crystal, symmetry, theory, remark, ΔEf [eV/atom]
NaAgGa2S4, "I-42m, no. 121", HSE, -, -0.80
VWB2, Amm2, r2SCAN+rVV10, doubtful: it includes the strain energy of another functional's geometry, -0.70
MnCoAl4O8, "F-43m, no. 216", GGA-PBEsol, not the ground state, -2.49
Ag3HfRh8, P3m1, GGA-PBEsol, -, 0.00
ZrMo2Se4Te2, Cm, BEEF-vdW, doubtful: it includes the strain energy of another functional's geometry, -0.61
Pb5ZnSTe5, "P3m1, no. 156", r2SCAN+SOC, -, -0.31
K2PdCu2Cl8, "C2/m, no. 12", r²SCAN, -, -1.17
SrNi3B, "Imma, no. 74", MACE-MPA-0 (machine-learned potential), -, -0.25